Computed values

| Formula | Symmetry | System | Method | Remark | Result |
|---|---|---|---|---|---|
| (110) tetragonal V<sub>3</sub>Al surface | P4/mmm, tetragonal | 10.8-Å-thick slab | LDA | - | density of electronic states g(E) within roughly 0.2 eV on either side of the Fermi level 0.986 states/eV per atom |
| ZrNbAlC | P-6m2 | neutral C vacancy, 32-atom cell | r2SCAN | - | average outward relaxation of the first-neighbor shell around the defect 0.049 Å; displacement d<sub>max</sub> of the most displaced host atom 0.055 Å |
| CoO8Cl2 | R-3 | sheet, 1 layer | mBEEF | - | maximum site-projected spin moment 2.700 μ_B |
| trigonal HfV<sub>3</sub>Ga<sub>2</sub>N<sub>2</sub> | P3m1, trigonal | neutral vanadium antisite on the hafnium site, 32-atom simulation cell, with respect to the elemental phases | r²SCAN-L | doubtful: it includes the strain energy of another functional's geometry | defect formation energy 0.33 eV |
| Cu2Sb-type MnAlGe | P4/nmm | Hg substituting for Al, 1 in 8 | PBEsol | - | density of electronic states g(E) within roughly 0.4 eV on either side of the Fermi level 0.534 states/eV per atom; spin polarization ratio near the Fermi energy -29.78 %; M<sub>tot</sub> per cell 15.05 μ_B; maximum site-projected spin moment 2.014 μ_B |
| orthorhombic Zr<sub>3</sub>AlN | Cmcm, orthorhombic | - | PBEsol | - | density of electronic states g(E) within roughly 0.4 eV on either side of the Fermi level 0.619 states/eV per atom; Hill-averaged shear modulus G<sub>H</sub> 93.22 GPa; Hill-averaged Young's modulus 229.9 GPa; Poisson's ratio from the Hill-averaged bulk and shear moduli 0.233; aggregate compressional wave velocity V<sub>P</sub> 6.615 km s⁻¹; polycrystalline shear wave velocity 3.903 km s⁻¹ |
| orthorhombic TaPt<sub>2</sub> | Immm, orthorhombic | - | MVS | - | density of electronic states g(E) within roughly 0.2 eV on either side of the Fermi level 0.507 states/eV per atom; Fermi velocity averaged over the Fermi surface 6.295 10⁵ m/s |
| Pt5S4Se6 | P-3m1 | neutral S vacancy (site 2 of 2), 45-atom cell, from the pure elements | rVV10 | - | defect formation energy 1.85 eV |